First-principles data

We ran r2SCAN on Zr5TiIr2 (No. 115) (remark: doubtful: the cell and its end members may not have kept one structure) and found that its alloy formation enthalpy from the Pm-3n parent compounds Ti3Ir and Zr3Ir is 23.47 meV/atom.